- S* on a-Al$_2$O$_3$, OH density 7.2 nm⁻², coverage 0.90 per nm², reacted: SOH (with OH from the surface, on Al): r2SCAN+rVV10 (remark: not checked against measurements; one small patch, and a learned potential made the glass; the surface is metastable, as it has a lower form; other products may be lower) reactive adsorption energy relative to the gas-phase molecule (negative = exothermic) -1.59 eV
- HF on clean W(110), coverage 0.88 per nm², reacted: split into F (on W) and H (on W), 1 F-H bond opened: vdW-DF2 (remark: the same calculation in r2SCAN+rVV10 missed its lab check; other products may be lower) reactive adsorption energy relative to the gas-phase molecule (negative = exothermic) -1.78 eV
- Co(CO)$_3$(NO) adsorption on Si(100)-2×1 with a single H on each atom of every dimer, coverage 0.85 per nm², reacted: 1 of its O on 1 Si, its N on 1 Si, inserted into a surface bond, and in the surface 1 Si-Si bond opened: RPBE-D3//r2SCAN+rVV10 (remark: not checked against measurements; other products may be lower) reactive adsorption energy relative to the gas-phase molecule (negative = exothermic) -0.10 eV
- SiH2I2 adsorbed on hydroxylated bixbyite Y2O3(111), with 3.1 bridging OH per nm², coverage 0.52 per nm², reacted: split into SiH2 (on O) and 2 × I (on Y), 2 I-Si bonds opened: ωB97M-V//r2SCAN+rVV10 (remark: not checked against measurements; other products may be lower) reactive adsorption energy relative to the gas-phase molecule (negative = exothermic) -5.24 eV
- HCl adsorbed on bare Pt(111), coverage 0.94 per nm², reacted: split into Cl (on Pt) and H (on Pt), 1 Cl-H bond opened: rev-vdW-DF2 (remark: the same calculation in r2SCAN+rVV10 missed its lab check; other products may be lower) reactive adsorption energy relative to the gas-phase molecule (negative = exothermic) -1.02 eV
- MoCl$_5$/(2×1)-O/Mo(110) with half a monolayer of threefold-site O, coverage 0.89 per nm², reacted: split into MoCl4 (on Mo and O) and Cl (on Mo), 1 Mo-Cl bond opened: rev-vdW-DF2 (remark: not checked against measurements; other products may be lower) reactive adsorption energy relative to the gas-phase molecule (negative = exothermic) -3.62 eV
- HCOOH adsorption complex on an amorphous SiO$_2$ surface carrying Si-CH$_3$ groups (4.1 groups/nm²), coverage 0.69 per nm², reacted: C2H5O2 (with CH3 from the surface, on Si): r2SCAN+rVV10 (remark: not checked against measurements; one small patch, and a learned potential made the glass; other products may be lower) reactive adsorption energy relative to the gas-phase molecule (negative = exothermic) -1.24 eV
- F$_2$ adsorbed on OH-terminated amorphous HfO$_2$ (6.7 OH nm⁻²), coverage 0.84 per nm², reacted: split into 2 × F (on Hf), 1 F-F bond opened: rev-vdW-DF2//r2SCAN+rVV10 (remark: not checked against measurements; one small patch, and a learned potential made the glass) reactive adsorption energy relative to the gas-phase molecule (negative = exothermic) -3.79 eV
- SiCl$_4$ adsorbed on GaN(10$\bar{1}$0), with one F on each top Ga and one H on each top N, coverage 1.01 per nm², reacted: split into SiFCl3 (with F from the surface, unbound) and Cl (on Ga), 1 Si-Cl bond opened: RPBE-D3//r2SCAN+rVV10 (remark: not checked against measurements; other products may be lower) reactive adsorption energy relative to the gas-phase molecule (negative = exothermic) -1.25 eV
- MoF6 adsorbed on Si0.5Ge0.5(100)-(2×1), with one H on each dimer atom, coverage 0.82 per nm², reacted: split into MoF4 (on Si) and 2 × F (on Si), 2 Mo-F bonds opened: RPBE-D3//r2SCAN+rVV10 (remark: not checked against measurements; one random arrangement of the alloy; other products may be lower) reactive adsorption energy relative to the gas-phase molecule (negative = exothermic) -1.16 eV
- AlCl₃ on hydroxyl-covered β-Ga₂O₃(010), terminal OH density 5.8 nm⁻², bridging OH density 5.8 nm⁻², coverage 0.73 per nm², reacted: split into AlCl2 (on O) and Cl (on Ga), 1 Al-Cl bond opened: HSE06-D3//r2SCAN+rVV10 (remark: not checked against measurements; counts from the monomer, though the vapour can be largely dimers; other products may be lower) reactive adsorption energy relative to the gas-phase molecule (negative = exothermic) -3.18 eV
- PCl3 adsorbed on bare Co(0001), coverage 1.19 per nm², reacted: split into P (on Co) and 3 × Cl (on Co), 3 P-Cl bonds opened: vdW-DF2 (remark: the same calculation in r2SCAN+rVV10 missed its lab check; other products may be lower) reactive adsorption energy relative to the gas-phase molecule (negative = exothermic) -4.01 eV
- 2,2,6,6-tetramethyl-3,5-heptanedione (enol) adsorbed on amorphous Si3N4 with 4.3 NH2 and 4.3 NH per nm², coverage 0.43 per nm², reacted: 1 of its O on 1 Si, 1 of its C on 1 N, inserted into a surface bond, and in the surface 1 Si-N bond opened: RPBE-D3//r2SCAN+rVV10 (remark: not checked against measurements; one small patch, and a learned potential made the glass; the surface is metastable, as it has a lower form; other products may be lower) reactive adsorption energy relative to the gas-phase molecule (negative = exothermic) -0.57 eV
- SiHCl3 adsorbed on bare anatase TiO2(101), coverage 0.86 per nm², reacted: split into SiHCl2 (on O and Ti) and Cl (on Ti), 1 Si-Cl bond opened: HSE06-D3//r2SCAN+rVV10 (remark: not checked against measurements; other products may be lower) reactive adsorption energy relative to the gas-phase molecule (negative = exothermic) -1.93 eV
- atomic H adsorbed on Ge(100)-(2×1), with one OH and one H on each dimer, and every OH on the same side of the row, coverage 0.78 per nm², reacted: OH2 (with OH from the surface, unbound): ωB97M-V//r2SCAN+rVV10 (remark: not checked against measurements; other products may be lower) reactive adsorption energy relative to the gas-phase molecule (negative = exothermic) -1.88 eV
- Hf(NEt2)4 adsorbed on hydroxylated monoclinic ZrO2(-111), with 4.5 bridging OH per nm², coverage 0.56 per nm², reacted: HfC16H41N4 (with H from the surface, on O): ωB97M-V//r2SCAN+rVV10 (remark: not checked against measurements; other products may be lower) reactive adsorption energy relative to the gas-phase molecule (negative = exothermic) -2.19 eV